Calculated properties

Crystal	Space group	System	Method	Remark	Result
Ba2Ge17	#227	-	DFT (r2SCAN)	-	heat of formation -0.08 eV atom⁻¹
V2MoSe6	#194	-	vdW-DF-cx	-	heat of formation -0.71 eV atom⁻¹
FeVS2Cl2	#9	-	r²SCAN+D4	-	heat of formation -1.11 eV atom⁻¹
Mg2HfCrC2N2	#194	-	DFT (r2SCAN)	-	atomic volume 10.7 Å^3/atom
SrMg2N2	#164	spin polarization neglected	DFT (r2SCAN)	-	mass density 3.80 g/cm3; energy of cohesion 3.83 eV atom⁻¹
La2NiSn6	#38	-	PBEsol+DMFT at 600 K with a fixed double counting, paramagnetic	-	paramagnetic DMFT band gap 0.0 eV; mass renormalisation factor within DMFT 1.05; Sommerfeld coefficient γ per formula unit from DMFT 7.5 mJ/(mol K²); maximum DMFT instantaneous local moment √⟨m_z²⟩ 0.95 μ_B; largest persistent on-site moment along one axis in the paramagnetic DMFT solution 0.04 μ_B
GeB4CO6	#216	-	DFT (r2SCAN)	-	calculated VBM–CBM gap 2.96 eV
AgBiF4	#141	-	DFT (r2SCAN)	-	bulk modulus K 83 GPa
FeSn4	P4/mmm	-	PBEsol+DMFT at 600 K with a fixed double counting, paramagnetic	-	paramagnetic DMFT band gap 0.0 eV; mass renormalisation factor within DMFT 2.40; Sommerfeld coefficient γ per formula unit from DMFT 29.4 mJ/(mol K²); maximum DMFT instantaneous local moment √⟨m_z²⟩ 2.06 μ_B; largest persistent on-site moment along one axis in the paramagnetic DMFT solution 1.28 μ_B
Ba2SiAs4	#122	-	hybrid DFT (HSE06)	-	calculated E_g^dir 1.28 eV
CsFe12Si16O48	#1	-	r²SCAN+U+rVV10	-	shear modulus 29 GPa; elastic modulus (E) 75 GPa
ordered CrMn2Ge0.5Si0.5C	#38	-	DFT (r2SCAN)	-	heat of formation -0.15 eV atom⁻¹
La3MoO6	#12	-	DFT (r2SCAN)	-	heat of formation -3.24 eV atom⁻¹
MgPdW2O8	P42/mmc	(201) surface	DFT (r2SCAN)	perhaps lowered by a distortion	E_surf 0.56 J m-2
KNa2P	#225	(100) face	DFT (r2SCAN)	-	E_surf 0.42 J m-2
(H3O)Fe2O(AsF5)(AsF6)3F2	#12	-	r²SCAN+U+rVV10	-	bulk modulus K 16 GPa
Y2In3N5	R3m	-	DFT (r2SCAN)	the magnetic order is undecided	max. atomic moment 0.07 μ_B; magnetisation μ_0M 0.00 T; abs(P(E_F)) 74 %
Zr2VAl3	#194	-	DFT (r2SCAN)	-	abs(P(E_F)) 53 %; min(E_non-FM) − E_FM 185 meV per magnetic atom
MgPtAl	#194	-	the relaxation of a second structure type (r²SCAN)	-	DFT energy gap shift ΔE_g on adopting the C1_b (half-Heusler) structure 0.00 eV; volumetric change ΔV/V on adopting the C1_b (half-Heusler) structure 15.6 %
Y2MoN3	#71	-	DFT (r2SCAN)	-	heat of formation -1.38 eV atom⁻¹
KCrSb	#129	-	r²SCAN+rVV10	-	max. atomic moment 3.80 μ_B; magnetisation μ_0M 0.53 T; abs(P(E_F)) 100 %; min(E_non-FM) − E_FM 6 meV per magnetic atom
CuPt3CrS5	#1	-	r²SCAN+rVV10	the magnetic order is undecided	max. atomic moment 2.78 μ_B; magnetisation μ_0M 0.00 T; abs(P(E_F)) 19 %; min(E_non-FM) − E_FM -2 meV per magnetic atom
V7Mn8Si	Pm-3m	-	DFT (r2SCAN)	-	max. atomic moment 2.78 μ_B; magnetisation μ_0M 0.29 T; abs(P(E_F)) 61 %
ZnInHfN3	#186	-	DFT (r2SCAN)	-	heat of formation -0.62 eV atom⁻¹